compound & system & method & cation energy change on optimisation from the neutral molecule's geometry [eV] & energy change of the anion on relaxation from the neutral geometry [eV] \\
\hline
gaseous BCl2I & name: dichloroiodoborane & ωB97M-V//ωB97X-D3(BJ) & -0.19 & -0.49 \\